When K2NiF4-type Ba2RuO4 in I4/mmm, tetragonal is calculated with r²SCAN, the ΔH_f is -2.3 eV atom⁻¹.
In the lab, V5O9 (P-1) shows a formation enthalpy of -3380.4 kJ/mol (298 K). We ran r2SCAN+rVV10 on Magnéli phase V5O9 in P-1 and found that its ΔH_f is -2.7 eV atom⁻¹.
In the lab, Cu3Al (phase not stated) shows a formation enthalpy of -16.8 kcal/mol (298 K). We ran r²SCAN on Cu3Al in Pmmn, orthorhombic and found that its ΔH_f is -0.2 eV atom⁻¹.
We ran r²SCAN on Ti6SiC4 in P6_3/mmc, hexagonal and found that its ΔH_f is -0.9 eV atom⁻¹.
When Cu2BeSnTe4 in I-4 is calculated with r²SCAN, the ΔH_f is -0.2 eV atom⁻¹.
We ran r2SCAN+rVV10 on Rb2PtTe2 in Immm, orthorhombic and found that its ΔH_f is -0.9 eV atom⁻¹.
We ran r²SCAN on Tc2Co3Al in Cmmm, orthorhombic and found that its ΔH_f is -0.1 eV atom⁻¹.
When BaInSb in Pnma, orthorhombic is calculated with r2SCAN+rVV10, the ΔH_f is -0.9 eV atom⁻¹.
When GaAl3As4 in P-43m is calculated with r²SCAN, the ΔH_f is -0.6 eV atom⁻¹.
When As2TeS2 in C2, monoclinic is calculated with r2SCAN+rVV10, the ΔH_f is -0.1 eV atom⁻¹.
When CuMo2O7 in P2/c, monoclinic is calculated with r2SCAN+U+rVV10, the ΔH_f is -1.6 eV atom⁻¹.
We ran OFR2 on TcNi7 in Fm-3m, cubic and found that its ΔH_f is 0.1 eV atom⁻¹.